Q: What does r2SCAN-D4//ωB97X-D3(BJ) give for gaseous IrF2 (name: iridium difluoride) (remark: not checked against measurements; this method's vertical and adiabatic electronic energies are in an impossible order, so at least one is poor)?
A: The adiabatic electron affinity (AEA) is 2.80 eV.